{"formula": "alpha-gallium nitride", "case": "gallium vacancy (VGa), charge -1, spin 1, about Cs symmetry, nucleus: Ga with 4 N at 1.86 to 1.97 Å, 3.87 Å from the atom with the most spin", "xc": "hybrid DFT (HSE06)", "remark": "the isotropic part lacks core polarization", "Fermi contact term for ⁶⁹Ga [MHz]": -6.83, "dipolar hyperfine coupling T(⁶⁹Ga) (A∥ = A_iso + 2T) [MHz]": 0.19}